Crystal	Symmetry	Functional	Total spin mag. moment incl. SO coupling [μB per formula unit]
Ta4MoS10	Cm	r2SCAN+rVV10	0.87
La5In2Sb	I4/mcm	DFT (r2SCAN)	0.12
SrBi7Ti6O24	#1	DFT (r2SCAN)	1.00
K3AcPu2O9	#156	DFT (r2SCAN)	1.87
La5Pb3Se	#193	DFT (r2SCAN)	1.09
Ni6Ir2Ge	#2	DFT (r2SCAN)	3.20
Tl2PbPu3O12	#2	r2SCAN+U	1.87
Ag2IrO4	#12	DFT (r2SCAN)	0.53
La5ZnSn2	#140	DFT (r2SCAN)	1.04
Ti5AlTe2	I4/mcm	DFT (r2SCAN)	1.04
AcAlIO6	#149	DFT (r2SCAN)	0.97
La5Np2S12	#12	r2SCAN+rVV10	4.74
K3BaPu2O9	#8	DFT (r2SCAN)	0.90
Ba7Te5Se	Cmcm	r2SCAN+rVV10	0.95
Ba6Sr2Pt	#225	DFT (r2SCAN)	0.94
LuNi5Sn	Pnma	DFT (r2SCAN)	1.09